Formula & Space group & System & Functional & Remark & ΔE_sub [eV] \\
\hline
TaCr3Cu2S8 & P2/m & titanium substituting for chromium (site 2 of 2), 1 of 6 replaced & SevenNet-0 (machine-learned potential) & not the ground state & -2.1 \\
As2Se3 & C2/m & V substituting for As (3-fold site), 1 in 12 & TPSS & doubtful: it includes the strain energy of another functional's geometry & -0.8 \\
CaCsAt3 & P63/mmc & rubidium substituting for cesium, 1 of 6 replaced & HSE06 & doubtful: a reported test of magnetic order or of stability may not show what is said of it & 0.3 \\
karrooite (MgTi2O5) & Cmcm & Zn substituting for Ti, 1 in 12 & HSE06 & - & 10.2 \\
Co2ZrSi2 & I4/mmm & Mo substituting for Co, 1 in 10 & SOGGA & - & 2.2 \\
ScSi2 & C2/c & W substituting for Sc, 1 in 16 & MS-B86bl & doubtful: it includes the strain energy of another functional's geometry & 1.1 \\
Ti4SrO8 & R-3m & yttrium substituting for strontium, 1 of 4 replaced & r2SCAN & - & 0.0 \\
MoWTa2Se8 & P-6m2 & antimony substituting for selenium (site 2 of 4), 1 of 32 replaced & rVV10 & - & 2.0 \\